{"compound": "Rh6Zn5B", "space_group": "Immm, no. 71", "method": "r²SCAN", "states at the Fermi level [per eV per atom]": 0.43}
{"compound": "Sr2CaZn6", "space_group": "P6/mmm, no. 191", "method": "r²SCAN", "states at the Fermi level [per eV per atom]": 0.67}